hexagonal-diamond germanium was studied in SevenNet-l3i5 (machine-learned potential), where its lowest optical phonon at the zone centre (negative if imaginary) equals 65.69 cm⁻¹.
Within DFT-r2SCAN, ordered Sc$_{0.75}$In$_{0.25}$N (#11) (-0.75% uniaxial strain along [100]) is found to have a hole mass (harmonic mean over directions) of 0.546 m_e, an energy relative to the unstrained cell of 0.799 meV/atom and a uniaxial stress, positive in tension of -2.643 GPa.
Mo$_3$NbNiTa (#35) was studied in PET-OMat-S (machine-learned potential), where its bulk modulus equals 214 GPa.
CeLaTa₂S₂ (P4mm) was studied in SevenNet-l3i5 (machine-learned potential), where its lowest optical phonon at the zone centre (negative if imaginary) equals 23.42 cm⁻¹.
Ca2TiZrO6 (P4/mcc) was studied in DFT-PBEsol (remark: without LO-TO splitting), where its highest zone-center phonon frequency equals 882 cm⁻¹.
Within GW (G0W0@PBE), GeSiO4 (Cmmm) (-1% uniaxial strain along [001]) is found to have a computed band gap of 5.50 eV.
rubidium hydroxide (#63) (+1.5% shear strain between [010] and [001]) was studied in HSE06@PBE, where its computed smallest direct gap equals 4.978 eV.
ordered Sn$_{1.5}$Si$_{3.5}$C (#156) was studied in PET-OMAD-S (machine-learned potential), where its lowest optical phonon at the zone centre (negative if imaginary) equals -263.6 cm⁻¹.
m-lithium zirconium oxide (-1% biaxial strain in the (001) plane) was studied in MACE-MPA-0 (machine-learned potential), where its energy relative to the unstrained cell equals 1.467 meV/atom and its mean in-plane stress, positive in tension equals -2.278 GPa.
Within SevenNet-l3i5 (machine-learned potential), ordered NbW$_{0.5}$Mo$_{1.5}$ (#35) (-3% biaxial strain in the (001) plane) is found to have an energy relative to the unstrained cell of 24.77 meV/atom and a mean in-plane stress, positive in tension of -8.908 GPa.
PbSSeSn (#123) was studied in DFT-PBE, where its lattice constant a equals 4.277 Å, its lattice constant c equals 6.028 Å, its density equals 6.580 g/cm³ and its mean distance to the nearest neighbour equals 3.014 Å.
Within MACE-MPA-0 (machine-learned potential), BiNa$_2$O$_6$Sb (#146) is found to have a bulk modulus of 69 GPa.
Fe2TiO5 (Cmc21) (-1.5% uniaxial strain along [100]) was studied in DFT-PBE, where its net magnetic moment equals 0.00 μB per atom.
Within PET-OMAD-S (machine-learned potential), SiSn (P63/mmc) is found to have a volume of 26.8 Å³ per atom.
Within DFT (LDA), HfN$_8$Si$_5$ (#6) is found to have a volume of 11.2 Å³ per atom.
rhenium(VI) chloride (#148) (at 6 GPa) was studied in DFT (LDA), where its net magnetic moment equals 0.00 μB per atom.